First-principles data

Formula; Space group; Theory; Remark; Energy of mixing from SrAl2Ge2O8 and SrIn2Ge2O8 in the P-3 structure [meV/atom]
SrAlInGe₂O₈; P3; rev-vdW-DF2; doubtful: it includes the strain energy of another functional's geometry; 24.04